First-principles data

## MgPt2Ga (Fm-3m, cubic)
MS1 results
formation energy: -0.75 eV/atom

## CdSnAs2 (Amm2)
SG4 results
remark: doubtful: it includes the strain energy of another functional's geometry
formation energy: 0.00 eV/atom
measured: CdSnAs2 (I-42d): formation enthalpy = -60.7 kJ/mol

## LaTeSe2O (P4/nmm, tetragonal)
mBEEF results
remark: doubtful: it includes the strain energy of another functional's geometry
formation energy: -1.71 eV/atom

## SrNbPSe2 (P4/mmm, tetragonal)
PBEsol results
formation energy: -0.86 eV/atom

## ScZr5 (Cm, monoclinic)
LDA results
remark: doubtful: it includes the strain energy of another functional's geometry
formation energy: 0.02 eV/atom

## ZrTaNbSb (I4/mmm, tetragonal)
WC results
remark: doubtful: it includes the strain energy of another functional's geometry
formation energy: -0.21 eV/atom

## ZrAgGa (P-62m, hexagonal)
N12 results
formation energy: -0.28 eV/atom

## CoPdFe6Pt2Ni6 (Cm, monoclinic)
SOGGA11 results
remark: doubtful: it includes the strain energy of another functional's geometry
formation energy: -0.03 eV/atom

## MnAu3 (Pm-3m)
revTPSS results
remark: not the ground state
formation energy: -0.03 eV/atom

## MnNbS4 (P2/m, monoclinic)
rev-vdW-DF2 results
formation energy: -0.91 eV/atom

## RhPd4Zn5 (P4/mmm, tetragonal)
r2SCAN results
formation energy: -0.57 eV/atom

## MnPd8 (I4/mmm, tetragonal), ferromagnetic
PBEsol results
formation energy: -0.09 eV/atom

## ZnHfN2 (I4_1/amd, tetragonal)
vdW-DF-cx results
remark: doubtful: it includes the strain energy of another functional's geometry
formation energy: -1.31 eV/atom

## Ru2CoAl3 (P4/mmm, tetragonal)
LDA results
remark: doubtful: it includes the strain energy of another functional's geometry
formation energy: -0.62 eV/atom

## Pu4BiAs3 (Pm-3m, cubic)
PBEsol results
formation energy: -0.89 eV/atom

## C16H4I4N4 (P-1, triclinic)
r2SCAN+D3(BJ)-ATM results
formation energy: 0.17 eV/atom